Within DD-RSH-CAM, interstitial Cu in ferroelectric LiNbO3 [R3c] (remark: a lower state may be missing; less sure for a partly filled d or f shell; a charge may not be stable; the guest may have taken a host atom's site; this method missed its lab check) is found to have a trap level E_t − E_v (+3/+2) of 1.72 eV and a trap depth E_c − E_t (+3/+2) of 4.58 eV. an O vacancy with added Cl near the interface of orthorhombic Hf0.5Zr0.5O2(100) on amorphous SiO2 (0.3 Å from interface 1, on the orthorhombic Hf0.5Zr0.5O2 side) was studied in HSE06 (remark: one site in one model), where its net spin moment of the cell at charge -1 equals 0.00 μB, its closest-neighbor bond length of the Cl atom, to Hf, charge state -1 equals 2.468 angstrom and its IAO charge of the Cl atom, charge state -1 equals -0.26 e. Within r²SCAN-D4/SMD//B3LYP-D4, Si-Si cleavage by OH⁻(aq) in SiGe modeled as the SiH2(OH)-Si(SiH3)2GeH3 cluster (plus 3 explicit H2O, etchant conc. 1 M, proceeding associatively) (remark: this method missed its lab check) is found to have a Gibbs free energy change from the separated reactants to the product complex at 25 °C of -87.7 kJ/mol. Cobalt at an interstitial site (Co_{i}) in cubic diamond (carbon) (-1 charge state, 1 × 10²⁰ defects per cm³, excluding phonon scattering by free carriers) was studied in r²SCAN + T-matrix and Boltzmann transport (remark: this method missed its lab check on dopants that give free carriers), where its lattice contribution to thermal conductivity at room temperature including boundary scattering with L_b = 20 nm equals 55.3 W/m-K, its lattice contribution to thermal conductivity at room temperature including boundary scattering with L_b = 100 nm equals 126 W/m-K and its lattice contribution to thermal conductivity at room temperature including boundary scattering with L_b = 1000 nm equals 202 W/m-K. Within transition-state theory on rev-vdW-DF2//r²SCAN+rVV10, MoOCl4 adsorbed on a full inhibitor layer of bis(dimethylamino)dimethylsilane (bound by SiMe2(NMe2)2 + H* → SiC4H12N* + C2H7N; 2.1 per nm²), less one molecule per cell, on amorphous SiO2 with 4.1 OH per nm² (1.45 nm² cell) (remark: not checked against measurements; one patch of a glass that a learned potential made; the adsorbed precursor is ionized, so this holds only at about one per cell; the reference layer relaxed to a lower form; the slab has a lower form; with estimated vibrations) is found to have an activation energy of non-dissociative desorption at 400 °C (Arrhenius) of 0.49 eV, a common logarithm of k_des in s⁻¹ for the molecularly adsorbed species leaving intact at 250 °C of 11.8 and a common logarithm of k_des in s⁻¹ for the molecularly adsorbed species leaving intact at 400 °C of 12.9. A Ga atom (in C2H6Ga; bonded to 2 C, and to 2 Si and 2 Ti of the surface) of reacted GaMe3 (split into C2H6Ga (on Si and Ti) and CH3 (on Si and Ti)) on clean C54-TiSi2(001) (coverage = 0.64/nm2) was studied in r²SCAN+rVV10 (remark: the thin slab distorts; the surface is metastable, as it has a lower form; other products may be lower), where its height relative to the topmost heavy atom of the surface before adsorption equals 1.6 angstrom. Within HSE06-D3(BJ)//r²SCAN+rVV10, the etch step CH2F2(g) → CH2F (on 1 Hf and 1 O) + F (on 2 Hf) (CH2F2 breaking its C-F bond) on bare m-HfO2(001) surface (surface area of 1.06 nm² per cell) (remark: not checked against measurements; the surface is metastable, as it has a lower form) is found to have a ΔE‡ relative to the adsorbed state of 1.23 eV, an energy of the transition state relative to the isolated reactants of 0.57 eV and a reverse reaction barrier of 3.90 eV. the gas-phase reaction SeHI → SeH + I was studied in r²SCAN-D4//PBE0-D3(BJ) (remark: spin-orbit coupling is treated only roughly), where its BDE at 298 K equals 168.8 kJ/mol. nitrogen incorporated in place of oxygen in the amorphous InGaZnO4 network (O site with d(O–Ga) = 1.92 Å and d(O–Zn) = 1.94, 1.99, 2.06 Å in the defect-free cell, ε_F at CBM, μ = ½E(N2) and ½E(O2)) was studied in HSE06 (remark: a learned potential made the glass; not checked against measurements, and a related check on crystals missed; a single hole may be bound too weakly; one site in one model), where its charged-state formation energy (q = 0) equals 4.95 eV. the isolated neutral Ge–Hg diatomic system (lowest electronic state found, relative to the separated-atom limit) was studied in scalar-relativistic PBE0 (remark: not checked against measurements), where its pair interaction energy at an interatomic distance of 1.4 Å equals 34.52 eV, its pair interaction energy at an interatomic distance of 1.5 Å equals 22.02 eV, its pair interaction energy at an interatomic distance of 1.6 Å equals 13.94 eV, its pair interaction energy at an interatomic distance of 1.8 Å equals 5.261 eV, its pair interaction energy at an interatomic distance of 2 Å equals 1.582 eV and its pair interaction energy at an interatomic distance of 2.2 Å equals 0.083 eV. Within r2SCAN, YMo6Se8 [R-3] (r2SCAN structure) is found to have a Sharvin conductance per unit area through the (0001) plane of 0.228 ×10¹⁵ S/m², a Sharvin conductance per unit area through the (10-10) plane of 0.0913 ×10¹⁵ S/m², a Sharvin conductance per unit area through the (11-20) plane of 0.0922 ×10¹⁵ S/m² and a Sharvin conductance per unit area through the (10-11) plane of 0.147 ×10¹⁵ S/m². a Pca2_1 ZrO2 (111) slab in vacuum (5 cation layers) (c-axis polarization, 1 H2O added to each side of the slab, in-plane cell area 46 Å²) was studied in r²SCAN+rVV10 (remark: not checked against measurements; it may have no barrier to the lower form; sensitive to the arrangement of H; only metastable; the k-mesh can miss a band edge), where its ionization energy (IE) of the surface toward which the polarization points equals 5.69 eV, its ionization potential (IP) of the negative polar face equals 7.24 eV, its electron affinity χ of the positively poled surface equals 2.36 eV, its electron affinity (negative polarization face) equals 3.91 eV and its computed band-gap energy (counting any surface states) equals 3.33 eV. Within HSE06, monoclinic (P21/c) ZrO2 with Sn on 3.12% of the cation sites (stress-free, one quasi-random Zr31SnO64 cell) (remark: not checked against measurements) is found to have an ε_∞ (mean) of 4.51. Within r²SCAN + Boltzmann transport with a constant mean free path, LiRuSn4 [I4/mcm] (r2SCAN lattice parameters and atomic positions) (remark: this method missed its lab check; so anisotropic that a polycrystal's value can lie far from the mean) is found to have an apparent Hall density at T = 295 K based on the magnitude of the average R_H of 0.630 ×10²² cm⁻³ and a Hall mobility per nanometre of carrier mean free path (T = 295 K) of 4.79 cm²/(V s). L10 TiGa was studied in PBEsol + Boltzmann transport (remark: the same calculation in r2SCAN missed its lab check), where its a-axis phonon-limited resistivity at 373 K equals 15.9 uOhm cm, its phonon-limited electrical resistivity along c at 373 K equals 35.8 uOhm cm and its direction-averaged phonon-limited resistivity at 373 K equals 19.6 uOhm cm. Within ωB97M-V//ωB97X-D3(BJ), the gas-phase dissociation AlMe2(OH)⁺ → AlMe(OH) + CH3⁺ (remark: not checked against measurements) is found to have a 0 K dissociation energy of 4.17 eV.